{"compound": "w-AlN", "system": "B_Al–O_N, charge 0, spin 1/2, about Cs symmetry, nucleus: Al with 4 N at 1.89 to 1.92 Å, 3.11 Å from the atom with the most spin, mean of 2 alike", "method": "HSE", "quadrupole coupling constant CQ(²⁷Al) [MHz]": 1.86, "quadrupole asymmetry parameter": 0.47, "net spin within the atom's Voronoi cell [electrons]": 0.013, "Ns↑ − Ns↓ in the atom's PAW sphere [electrons]": 0.003, "atomic p spin population ρp (PAW sphere) [electrons]": 0.003, "d-orbital spin population in the atom's PAW sphere [electrons]": 0.002}